Computed values

CuAl2Se3I (space group No. 8) (at 2 GPa) was studied in r2SCAN+D3(BJ), where its mean electronic relative permittivity equals 5.918 and its long-wavelength refractive index (mean over directions) equals 2.433.
KTaF6 (space group Fm-3m) was studied in EV93, where its mean electronic relative permittivity equals 1.717, its long-wavelength refractive index (mean over directions) equals 1.310 and its birefringence (extraordinary less ordinary index) equals 0.000.
Within DFT-PBEsol, In2GaAl2N5 (space group No. 160) (+2% uniaxial strain along [1-100]) (remark: doubtful) is found to have a mean electronic relative permittivity of 6.523 and a long-wavelength refractive index (mean over directions) of 2.554.
Within DFT-PBEsol, AgCuZnSiS4 (space group No. 82) (remark: doubtful) is found to have a mean electronic relative permittivity of 7.493 and a long-wavelength refractive index (mean over directions) of 2.737.